DFT results

r²SCAN run on RhRb₃Cl₆ (P3̄m1, trigonal) finished: V/N = 34.9 Å3/atom
HSE run on Nb2VC2, (001) film, about 11 Å thick (on the ordered crystal's own axes), with W for the outermost V finished: work function φ = 3.41 eV